Simulation summary

Within r2SCAN, Ti4CNS2 (space group P-3m1) is found to have a number of electrons in occupied 3p states per S atom of 4.6 and an occupied S 3p band centre relative to E_F of -5.32 eV.
Mn3FeAs4 (space group P2/m) was studied in r2SCAN, where its number of electrons in occupied 3d states per Mn atom equals 5.6, its occupied Mn 3d band centre relative to E_F equals -3.36 eV, its number of electrons in occupied 3d states per Fe atom equals 6.7, its occupied Fe 3d band centre relative to E_F equals -2.86 eV, its number of electrons in occupied 4s states per As atom equals 1.8 and its occupied As 4s band centre relative to E_F equals -11.53 eV.
Within r2SCAN, La2CuAsS5 (space group Cmc21) is found to have a number of electrons in occupied 5d states per La atom of 1.8, a number of electrons in occupied 4f states per La atom of 0.2, a mean energy of the filled lanthanum 4f states measured from the valence band edge of -2.20 eV, a number of electrons in occupied 3d states per Cu atom of 9.7, a mean energy of the filled copper 3d states measured from the valence band edge of -2.45 eV and a number of electrons in occupied 4s states per As atom of 1.9.
YbPdH3 (space group Pm-3m) was studied in r2SCAN, where its number of electrons in occupied 1s states per H atom equals 1.1 and its occupied H 1s band centre relative to E_F equals -6.68 eV.